Within DFT (r2SCAN), Li3Sr3La5O12 (Pm) is found to have a mean Bader basin volume (Li) of 2.9 Å³, a mean Bader basin volume (Sr) of 16.6 Å³, a mean Bader basin volume (La) of 18.4 Å³ and a mean Bader basin volume (O) of 15.2 Å³.

Bi2PdRhSr (P21/m, #11) was studied in r2SCAN+rVV10, where its volume equals 24 Å³/atom.

Within DFT (r2SCAN), Mo4Nb3Ta4 (C2/m, #12) is found to have an energy of formation of -0.1 eV/atom.

GaNi12Sb3 (P4/mmm, #123) was studied in DFT (r2SCAN), where its reflectance (450 nm) equals 50 %, its reflectance (550 nm) equals 61 %, its reflectance (633 nm) equals 67 % and its reflectance (650 nm) equals 68 %.

Au2Ge2Th (I4/mmm, #139) was studied in DFT (r2SCAN), where its absorption of a small sphere in water (400 to 700 nm) equals 13 μm²/μm³ and its absorption of a small sphere in water (700 to 1350 nm) equals 4.8 μm²/μm³.

As2SrZn (I4/mmm, #139) was studied in DFT (r2SCAN), where its unscreened plasma energy of free electrons equals 4.18 eV, its least unscreened plasma energy over polarisations equals 0.38 eV, its lowest plasmon equals 2.00 eV, its width of clear window above plasmon equals 0.00 eV, its sunlight absorbed by an opaque piece equals 52 % and its daylight through a 10 nm film equals 72 %.

Within DFT (r2SCAN), NaCmNb4O12 (I4/mmm, #139) is found to have a hole mass (in the ab plane) of 2.6 m_e and a hole mass (along c) of 2.7 m_e.

NaAgPdF6 (P-31c) was studied in DFT (r2SCAN), where its field gradient Vzz (Na) equals 0.63 ×10²¹ V/m², its field gradient's asymmetry (Na) equals 0.00, its quadrupole coupling size (Na) equals 1.57 MHz, its highest NQR line (Na) equals 0.787 MHz, its field gradient Vzz (Ag) equals -0.06 ×10²¹ V/m² and its field gradient's asymmetry (Ag) equals 0.00.

Within r2SCAN shifted to the HSE06 gap, AsCaO3 (P1, #1) is found to have an onset of direct absorption at 1 per μm of 4.30 eV, a calculated onset above band gap of 0.04 eV, an onset of direct absorption at 10 per μm of 4.39 eV, a direct absorption at 589 nm of 0.00 per μm and an efficiency of an ideal solar cell 0.5 μm thick by direct absorption of 0.0 %.

Within r2SCAN+rVV10, BaCl8Pb2Tl (Pmmm, #47) is found to have a volume of 29 Å³/atom.

λ-Fe2W was studied in DFT (r2SCAN), where its sizes of spin moments (with spin-orbit coupling, Fe) equals 2.63 μB and its net spin moment (with spin-orbit coupling) equals 5.20 μB per formula unit.

Al2Co3CuHf2 (P3m1, #156) was studied in DFT (r2SCAN), where its net moment equals 0.0 μB/atom.

Within r2SCAN+rVV10, AsCaIMg (R-3m, #166) is found to have an electron mass (in the ab plane) of 0.32 m_e and an electron mass (along c) of 3.4 m_e.

Bi2CaO8Sn (Cmmm, #65) was studied in DFT (r2SCAN), where its elastic constant (C44) equals 45.0 GPa, its elastic constant (C55) equals 86.9 GPa and its elastic constant (C66) equals 24.0 GPa.

Br4CdCu (P21/c, #14) was studied in r2SCAN+rVV10, where its volume equals 26 Å³/atom.

CaGe2O6Zn (C2/c, #15) was studied in DFT (r2SCAN), where its hole mass (along [10−1]) equals 2.2 m_e, its hole mass (along b) equals 15 m_e and its hole mass (at 23° from the normal to the ab plane) equals 21 m_e.